First-principles data

- tetragonal CsKAgAuCl6 in P42/mmc, No. 131: DFT-PBE average DOS within approximately ±0.4 eV of the Fermi level 0.210 states/eV per atom